Simulation summary

- Pt_i in amorphous Ir₄₅Ta₅₅, initially placed in the largest voids and relaxed, averaged over sites: r²SCAN (remark: a learned potential made the glass) Bader charge of Pt (at the easiest hop's saddle) -1.29 e, Bader volume of Pt (at the easiest hop's saddle) 19.6 Å³, magnetic moment of Pt (at the easiest hop's saddle) 0 μB, distance from Pt to its nearest atom (at the easiest hop's saddle) 2.51 Å